DFT results

1. Pb3SnTi2O9 (P4/mmm, tetragonal): PBEsol (remark: doubtful) m_h* (harmonic average over directions) 0.466 m_e
2. NaScSe2O6 (Pnma, orthorhombic), strained +2.25% in shear between [010] and [100]: PBEsol (remark: doubtful: the cell isn't fully relaxed) m_h* (harmonic average over directions) 1.798 m_e, E_strain 0.428 meV/atom, shear component of the stress tensor 0.397 GPa
3. Ge2SSe (Pmn21, orthorhombic): LDA (remark: doubtful) m_h* (harmonic average over directions) 0.486 m_e
4. In2GaAlO6 (R3), -1.5% uniaxial strain along [1-100]: PBEsol m_h* (harmonic average over directions) 1.620 m_e, E_strain 2.061 meV/atom, uniaxial stress (tension positive) -3.974 GPa